We ran EAM (force field) on the (111) surface of L12 Cu3Au [Pm-3m] (4.4 Å film) and found that its surface energy per unit area is 1.32 J m-2.
When the (010) FeB-type YNi surface [Pnma] (4.1 Å slab) is calculated with CHGNet 0.3.0 (machine-learned potential), the surface energy per unit area is 0.99 J m-2.
As measured, Bi (phase not stated) has a mean surface energy of 0.521 J/m² (512 K, in vacuum or argon). We ran PET-MAD-S 1.6 (machine-learned potential) on the (0001) surface of rhombohedral Bi [R-3m] (3.8 Å film) and found that its surface energy per unit area is 0.14 J m-2.
When the (010) AlGa<sub>3</sub>N<sub>4</sub> surface [Cm] (4.8 Å slab) is calculated with PET-MAD-S 1.6 (machine-learned potential), the surface energy per unit area is 2.11 J m-2.